Crystal & Space group & Case & Theory & Result \\
\hline
Zr$_3$MoC$_4$ & R$\bar{3}$m, no. 166 & neutral Mo$_\text{Zr}$ (site 1 of 2), 32-atom cell & r2SCAN & avg. 1NN radial relaxation around the defect (+ outward, − inward) -0.091 Å; largest atomic shift in the host crystal 0.247 Å \\
(110)-oriented B2 ScCu surface & Pm$\bar{3}$m, no. 221 & 18.5 Å film & optB86b-vdW & WF 3.7 eV \\
GeSb$_2$S$_2$Te$_2$ & - & 2D sheet & PBEsol & calculated max. energy gap near E$_F$ 0.258 eV; calculated HOMO-LUMO energy gap ΔE$_{HL}$ 0.258 eV \\
ordered Si$_{0.25}$Ge$_{0.75}$O$_2$ & P2, no. 3 & - & SevenNet-0+D3(BJ) (machine-learned potential) & volume per atom 9 Å³/atom \\
(11$\bar{2}$0)-oriented MgZnSSe surface & R3m, no. 160 & 4.0 Å film & PBEsol & IP 6.1 eV \\
Ag & Fm-3m & (001) surface, 6.1 Å film & SCC-DFTB (tight binding) & average DOS within approximately ±0.2 eV of the Fermi level 0.428 states/eV per atom \\
(11$\bar{2}$0)-oriented zeta-Nb$_4$C$_3$ surface & - & 4.7 Å film & PBEsol & mean NN distance 2.065 Å; separation of the film's two opposite outermost atomic planes 3.191 Å; smallest interatomic separation 1.991 Å \\
(100)-oriented ScNbB$_2$ surface & Pmn2$_1$, no. 31 & 6.3 Å film & PBE & WF 3.5 eV \\
Ta$_2$Nb$_2$C$_3$ & R3m, no. 160 & - & PBEsol & lattice parameter a 3.111 Å; unit-cell parameter c 30.49 Å \\
CdZn3S2Se2 & P3m1 & (11-20) surface, 10.0 Å film & PBE0@PBE & IP 6.8 eV \\
(110)-oriented AuAgZn$_2$ surface & Fm$\bar{3}$m, no. 225 & 4.4 Å film & PBEsol & surface energy σ 1.0 J/m^2 \\
ordered GaSe$_{0.5}$S$_{0.5}$ & - & neutral S$_\text{Se}$ in a sheet, 32-atom cell & HSE06 & calculated max. energy gap near E$_F$ 2.924 eV; calculated HOMO-LUMO energy gap ΔE$_{HL}$ 2.924 eV \\